Task: estimate the DFT (r2SCAN) result for tetragonal lithium bismuth tin oxide LiBiSn2O6 (P4/mmm) (remark: doubtful).
Answer: CBM effective mass 0.53 mₑ

Q: What does DFT (PBE) give for tetragonal ordered Sn0.5Ge0.5Se2 (I-4) (+1.5% biaxial strain in the (001) plane, other dimensions held)?
A: The CBM effective mass is 0.30 mₑ.

Task: estimate the DFT (PBEsol) result for monoclinic ZrGeSi2O8 (C2/m) (at 8 GPa).
Answer: CBM effective mass 0.95 mₑ

Q: What does RPBE give for rhombohedral LiNbO3 (R3c) (+0.75% biaxial strain in the (0001) plane) (remark: doubtful)?
A: The CBM effective mass is 1.22 mₑ.